1. TiN(001)/m-ZrO₂(010)/TiN(001) stack with 5.5 extra O atoms per nm², Zr atom (bonded to 6 O at 2.04 to 2.26 Å and 1 F at 2.21 Å; bonded to the added F; 3.4 Å into the monoclinic ZrO2(010) from the electrode's outer plane) at interstitial F (2.1 Å into the monoclinic ZrO2(010) from the electrode's outer plane) in a stack: PBEsol ΔSCF on r2SCAN geometries (remark: atoms' shifts narrowly missed their lab check; one small model of the interface; includes a wider rearrangement of the stack; a final state screened by an electron from the metal, up to 1 eV under the poorly screened one; the oxide's binding energies are probably too high) EB^F(Zr 3d, solid) − EB^V(Zr 3d, ZrF₄ gas) -9.16 eV